Simulation summary

Compound; Space group; Functional; Remark; Result
trigonal Sr₂PbSe₃; P3̄m1; PET-OMat-S (machine-learned potential); -; cell volume per atom 31.0 Å3/atom
tetragonal ScCuTe₂; P4̄2₁m; PBEsol; doubtful: the gap is so narrow that the bands may be inverted; hole eff. mass (directional harmonic avg.) 0.258 m0
orthorhombic LaCu₄Ga; Cmmm; PBEsol; -; "softest optical mode frequency at q = 0 (negative if unstable) 71.07 1/cm; electron-phonon mass enhancement parameter λ 0.389; 300 K electron mean free path 6.258 nm"
Cd3HgZn2Te6; Cm; r2SCAN; -; cell volume per atom 32.9 Å3/atom
MgCd3Se2Te2; Amm2; PET-MAD-S 1.6 (machine-learned potential); -; E_f -0.81 eV/atom
NaLiZnTe2; P3m1; optB86b-vdW; -; electron effective mass m* 0.11 m0
trigonal HfTi₂SiC₄; P3m1; PBEsol; -; electron effective mass m* 0.60 m0
CsLuSeTe; R3m; MVS; doubtful; hole eff. mass (directional harmonic avg.) 0.474 m0